PBEsol+D3(BJ) predicts that Li2ZnGeTe4 (I-42m) has a theoretical band gap E_g of 0.42 eV.
M05-2X gives In2Cu2S3Te (No. 5) a theoretical band gap E_g of 3.58 eV.
DFT-HSE06 predicts that RhYTe (No. 216) has a theoretical band gap E_g of 0.88 eV.
HSE12s gives PdNb2 (No. 69) (biaxial ε_∥ = +0.5%, (100) plane) a theoretical band gap E_g of 0.00 eV.
DFT-r2SCAN predicts that SnCa2P2 (No. 36) has a theoretical band gap E_g of 0.76 eV.
CAM-B3LYP gives HgCN2 (mercury(II) cyanamide) (No. 14) (biaxially strained by +3% in the (010) plane, cell otherwise fixed) a theoretical band gap E_g of 6.25 eV.
DFT-HSE06 gives KLiWO4 (I-4) a theoretical band gap E_g of 6.66 eV.
SCAN0 predicts that SnBeLi2Se4 (No. 82) has a theoretical band gap E_g of 3.69 eV.
DFT-HSE06 predicts that NbSrNO2 (No. 99) has a theoretical band gap E_g of 3.16 eV. When NbSrNO2 (perovskite) is measured, the optical gap is 1.8 eV (powder, approximate value).
DFT-HSE06 gives ThCr2Si2-type Co2LaSi2 a theoretical band gap E_g of 0.00 eV.
HSE03 gives Hf6Mo3TlIn2 (Cmmm) a theoretical band gap E_g of 0.00 eV.
DFT-HSE06 predicts that LiAu3Y4 (No. 123) (biaxial ε_∥ = +1.2%, (001) plane) has a theoretical band gap E_g of 0.00 eV.
DFT-HSE06 predicts that SrSn2 (I41/amd) has a theoretical band gap E_g of 0.00 eV.
r²SCAN50 gives Al2CO (aluminum monoxycarbide) (No. 166) a theoretical band gap E_g of 4.55 eV.
DFT-r2SCAN predicts that SnGdO (No. 12) has a theoretical band gap E_g of 0.00 eV.
B3LYP predicts that SnSc4O8 (No. 12) has a theoretical band gap E_g of 5.47 eV.